Calculated properties

antipolar Pbca phase of Hf0.5Zr0.5O2 with 1.56% of anion sites occupied by C and 1.56% of O sites left vacant for charge compensation, stress-free, one quasi-random Hf16Zr16CO62 cell
functional: r²SCAN+rVV10
effective coordination number of carbon: 3.9
average bond length of C: 2.143 Å